Relaxed structures from a DFT study of the gas-phase protolysis PtF6 + CH3CH(CH3)OH → Pt(CH3CH(CH3)O)F5 + HF

They can include metastable forms and fragments. Learned potentials proposed many of the starting structures.

A free molecule (3 C, 5 F, 7 H, 1 O and 1 Pt atoms, triplet), relaxed in ωB97X-D3(BJ):
17
pbc="F F F"
Pt -0.739 0.713 1.889
C 0.795 0.535 -2.02
H -0.08 0.478 -2.684
H 1.079 1.588 -1.885
H 1.636 0.002 -2.489
C 0.498 -0.106 -0.672
H 1.352 -0.079 0.023
C 0.03 -1.592 -0.803
H 0.874 -2.133 -1.256
H -0.85 -1.655 -1.457
H -0.194 -2.016 0.183
O -0.604 0.523 -0.094
F -0.91 0.948 3.742
F 0.671 1.938 1.84
F -1.969 2.073 1.592
F 0.512 -0.657 2.17
F -2.102 -0.559 1.921

A free molecule (3 C, 5 F, 7 H, 1 O and 1 Pt atoms, singlet), relaxed in ωB97X-D3(BJ):
17
pbc="F F F"
Pt -1.715 0.358 -1.26
C 0.458 0.408 1.726
H -0.599 0.643 1.9
H 1.062 1.324 1.722
H 0.818 -0.276 2.51
C 0.635 -0.363 0.379
H -0.004 -1.26 0.401
C 2.096 -0.677 0.08
H 2.183 -1.181 -0.893
H 2.701 0.241 0.07
H 2.478 -1.351 0.861
O 0.159 0.539 -0.571
F -2.309 -0.283 0.399
F -1.329 -1.404 -1.758
F -3.45 0.209 -1.955
F -1.102 0.974 -2.904
F -2.083 2.099 -0.706

The products' complex (3 C, 6 F, 8 H, 1 O and 1 Pt atoms, triplet), relaxed in ωB97X-D3(BJ):
19
pbc="F F F"
Pt -0.411 2.07 -0.051
F -2.145 2.327 -0.653
F 1.316 1.78 0.601
F -0.76 -0.417 2.746
F -1.057 1.946 1.723
F -0.204 3.921 0.181
F 0.254 2.217 -1.781
C -0.379 -2.207 0.106
H -1.043 -2.178 0.98
H -0.952 -2.5 -0.787
H 0.407 -2.956 0.287
C 0.271 -0.849 -0.089
H 0.886 -0.526 0.767
C 1.198 -0.799 -1.356
H 0.615 -1.015 -2.26
H 1.693 0.175 -1.444
H 1.947 -1.588 -1.194
O -0.706 0.105 -0.342
H -0.93 0.494 2.568

The reactants' complex (3 C, 6 F, 8 H, 1 O and 1 Pt atoms, triplet), relaxed in ωB97X-D3(BJ):
19
pbc="F F F"
Pt 1.114 -2.265 -0.972
F 2.045 -2.476 -2.582
F -0.107 -1.089 -1.789
F 2.134 -0.753 -0.515
F 0.112 -2.003 0.761
F 0.032 -3.706 -1.411
F 2.335 -3.367 -0.117
C -1.771 0.821 0.13
H -2.398 1.071 0.996
H -2.01 1.478 -0.718
H -1.911 -0.224 -0.172
C -0.258 1.109 0.473
H 0.285 0.778 -0.437
C 0.014 2.545 0.864
H 1.08 2.678 1.1
H -0.583 2.832 1.743
H -0.242 3.213 0.029
O 0.04 0.233 1.49
H 0.089 -0.875 1.128
